Calculated properties

* PS in C2/c, at 1 GPa: HSE06+D3 first-shell P bond distance (max.) 2.331 angstrom, volumetric change -9.741 %